DFT results

Experiment gives NbKO3 (Amm2) a density of 4.64 g/cm³ (298 K). With r2SCAN+rVV10, we obtain for rhombohedral NbKO3 (R3m) a density ρ of 4.65 g/cm^3 and a cohesive energy of 6.08 eV atom⁻¹.
Calculations on Ta3Na2O6 (P-62m) with r2SCAN+rVV10 yield a density ρ of 8.74 g/cm^3, an energy relative to the most stable decomposition products of 80 meV/atom, a cohesive energy of 6.62 eV atom⁻¹ and a N(E_F) of 0.17 per eV per atom.
With r2SCAN meta-GGA, we obtain for LiBC (P63/mmc) a density ρ of 2.17 g/cm^3, an energy relative to the most stable decomposition products of -87 meV/atom and a cohesive energy of 5.58 eV atom⁻¹.
With r2SCAN meta-GGA, we obtain for Bi2LiO5 (C2/c) a density ρ of 7.41 g/cm^3, an energy relative to the most stable decomposition products of 86 meV/atom, a cohesive energy of 3.71 eV atom⁻¹ and a N(E_F) of 0.16 per eV per atom.
With r2SCAN meta-GGA, we obtain for MoPN (Cmc2_1) a density ρ of 6.81 g/cm^3, an energy relative to the most stable decomposition products of 91 meV/atom and a N(E_F) of 0.15 per eV per atom.
In the lab, NaPF6 (Fm-3m) shows a density of 2.369 g/cm³ (298 K). Calculations on NaPF6 (P6_322) with r2SCAN+rVV10 yield a density ρ of 2.32 g/cm^3, an energy relative to the most stable decomposition products of 30 meV/atom and a cohesive energy of 4.21 eV atom⁻¹.
Calculations on AuNaS (Cmcm) with r2SCAN+rVV10 yield a density ρ of 6.25 g/cm^3 and a cohesive energy of 3.39 eV atom⁻¹.
Calculations on MoTl2O4 (Pna2_1) with r2SCAN+rVV10 yield a density ρ of 7.12 g/cm^3, an energy relative to the most stable decomposition products of 12 meV/atom and a cohesive energy of 4.82 eV atom⁻¹.
With DFT (PBEsol), we obtain for Zn9Mo (R-3m) a density ρ of 7.78 g/cm^3 and a N(E_F) of 0.21 per eV per atom.
With r2SCAN meta-GGA, we obtain for NaGaS2O8 (C2/m) a density ρ of 3.31 g/cm^3, an energy relative to the most stable decomposition products of -10 meV/atom and a cohesive energy of 4.45 eV atom⁻¹.
With r2SCAN+rVV10, we obtain for Nb2SrSe4 (Pmn2_1) a density ρ of 5.89 g/cm^3, an energy relative to the most stable decomposition products of 74 meV/atom and a cohesive energy of 5.11 eV atom⁻¹.
As measured, Ag2BaSiSe4 (tetragonal, I-42m) has a density of 5.631 g/cm³ (calculated from X-ray cell). Calculations on Ag2BaSiSe4 (I222) with r2SCAN+rVV10 yield a density ρ of 5.61 g/cm^3, an energy relative to the most stable decomposition products of -13 meV/atom and a cohesive energy of 3.94 eV atom⁻¹.
Calculations on CoMg6Ge2H6 (I4/mmm) with r2SCAN meta-GGA yield a density ρ of 3.08 g/cm^3, a cohesive energy of 2.73 eV atom⁻¹ and a N(E_F) of 0.129 per eV per atom.
With r2SCAN meta-GGA, we obtain for Sn8Ir4Mo3 (P-3m1) a density ρ of 11.28 g/cm^3, an energy relative to the most stable decomposition products of 134 meV/atom, a cohesive energy of 4.83 eV atom⁻¹ and a N(E_F) of 0.40 per eV per atom.
In the lab, HgSe (F-43m) shows a cohesive energy of 80 kcal/mol, or 1.73 eV per atom. In the lab, HgSe (sphalerite, F-43m) shows a density of 8.239 g/cm³ (298 K, X-ray density). Calculations on cinnabar-type HgSe (P3_221) with r2SCAN+rVV10 yield a density ρ of 8.89 g/cm^3, an energy relative to the most stable decomposition products of -157 meV/atom and a cohesive energy of 1.98 eV atom⁻¹.
With vdW-DF-cx, we obtain for TaPb2S2 (R-3m) a density ρ of 9.53 g/cm^3 and a N(E_F) of 0.605 per eV per atom.
With r2SCAN+rVV10, we obtain for Au2ZnSiSe4 (I-4) a density ρ of 7.13 g/cm^3, an energy relative to the most stable decomposition products of 144 meV/atom and a cohesive energy of 3.39 eV atom⁻¹.
With r2SCAN meta-GGA, we obtain for NiTa3H (P4_2/mmc) a density ρ of 14.64 g/cm^3, an energy relative to the most stable decomposition products of 214 meV/atom, a cohesive energy of 6.20 eV atom⁻¹ and a N(E_F) of 0.94 per eV per atom.
With r2SCAN meta-GGA, we obtain for hexagonal ZrO a density ρ of 6.93 g/cm^3, an energy relative to the most stable decomposition products of -42 meV/atom and a N(E_F) of 0.03 per eV per atom.
Calculations on CaO2C2N2 (C2/m) with rev-vdW-DF2 yield a density ρ of 2.03 g/cm^3 and an energy relative to the most stable decomposition products of 165 meV/atom.
With DFT (PBEsol), we obtain for NbGa2Al (I-4m2) a density ρ of 6.96 g/cm^3 and a N(E_F) of 0.14 per eV per atom.
Calculations on ZrMgLi3N3 (R3m) with r2SCAN meta-GGA yield a density ρ of 3.66 g/cm^3, an energy relative to the most stable decomposition products of 33 meV/atom and a cohesive energy of 4.39 eV atom⁻¹.
With r2SCAN meta-GGA, we obtain for La3GaN (Cmcm) a density ρ of 6.42 g/cm^3, a cohesive energy of 4.78 eV atom⁻¹ and a N(E_F) of 0.683 per eV per atom.
With r2SCAN meta-GGA, we obtain for ThC2N4 (I4/mmm) a density ρ of 5.50 g/cm^3 and a cohesive energy of 6.54 eV atom⁻¹.